Simulation summary

At the AM05+U level, ZnCd2MgO4 in R3m, No. 160 shows a computed direct band gap of 0.288 eV.
At the HSE06 level, SnBaTe2 in R-3m, No. 166 (on the lattice of SrSnTe2) shows a computed direct band gap of 1.714 eV.
At the HSE06 level, Sn2CaTe3 in P-3m1, No. 164 shows a computed direct band gap of 0.949 eV.
At the r²SCAN level, wurtsalt ZnZrN2 in P3m1 (+1.5% biaxial strain in the (0001) plane) shows a computed direct band gap of 3.039 eV.